We ran OFR2 on a neutral O interstitial in BaAg2Al2 [P4/nmm] (30-atom cell, from the pure elements) (remark: doubtful: it includes the strain energy of another functional's geometry) and found that its defect formation energy is -4.07 eV.

When Sc2HfZrRh12 [I4/mmm] is calculated with SG4, the density of states within about 0.4 eV of the Fermi level is 0.978 states/eV per atom.

When a neutral bromine vacancy in TlGeSbBr6 [P312, #149] (27-atom cell) is calculated with r2SCANh (remark: doubtful), the calculated widest gap near the Fermi level is 1.490 eV.

When Ga substituting for Al in Ta3Al2C [P4132] (1 in 8) is calculated with hybrid DFT (HSE06) (remark: doubtful: it includes the strain energy of another functional's geometry), the substitution energy is 0.15 eV.

We ran r2SCAN+SOC on SrLa2S2F4 [I4/mmm, #139] and found that its volume is 18.1 Å³ per atom.

We ran DFT (r2SCAN) on a neutral native chlorine interstitial in argyrodite Li6PO5Cl (52-atom cell) and found that its net spin moment of the cell is 1 μB and its largest spin moment on one atom is 0.381 μB.

We ran MS0 on the (0001) surface of PdAu3 [P63/mmc] (9.4 Å film) (remark: doubtful: it includes the strain energy of another functional's geometry) and found that its surface energy is 1.06 J/m².

We ran DFT (LDA) on the (100) surface of ScZr2Zn5 [I4/mmm] (8.9 Å film) and found that its work function is 3.66 eV.

We ran DFT (r2SCAN) on the Nb-Mo compound Nb3Mo13 [Pm-3m, #221] and found that its shear modulus (Hill average) is 119.2 GPa, its Young's modulus (Hill average) is 309.4 GPa, its elastic constant C11 is 478.1 GPa, its elastic constant C12 is 143.3 GPa, its elastic constant C44 is 94.72 GPa and its Poisson's ratio (Hill average) is 0.298.

We ran hybrid DFT (HSE06) on Cs2CaCl2I2 [I4/mmm, #139] and found that its lattice constant a is 5.507 Å, its lattice constant c is 19.38 Å, its density is 3.562 g/cm³, its mean distance to the nearest neighbour is 3.158 Å and its shortest distance between two atoms is 2.754 Å.

We ran WC on the (100) surface of In3Al2AsSb4 [I-4m2] (6.7 Å film) (remark: doubtful) and found that its work function is 4.53 eV.

We ran MS-PBEl on the Fe-Al compound Fe5Al3 [Cmmm, #65] (remark: doubtful: it includes the strain energy of another functional's geometry) and found that its energy of formation is -0.23 eV per atom.

We ran r2SCAN+D3(BJ) on a two-dimensional crystal of VOBr2 [Immm, #71] (1 layer) and found that its electron affinity is 6.42 eV.

When a neutral palladium vacancy (10-fold site) in Ca-Pd-Bi compound Ca3Pd4Bi2 [C2/m, #12] (36-atom cell) is calculated with r2SCAN+SOC, the density of states within about 0.4 eV of the Fermi level is 0.347 states/eV per atom.

We ran PBEsol+DMFT on VMoO5 (vanadium molybdenum oxide) [P4/n, #85] and found that its largest lasting moment of a d shell in the paramagnet is 0.804 μB and its largest instantaneous moment of a d shell is 1.591 μB.

We ran hybrid DFT (HSE06) on MgCd2SeTe2 [Cm, #8] and found that its lattice constant a is 4.520 Å, its lattice constant b is 9.032 Å and its lattice constant c is 10.07 Å.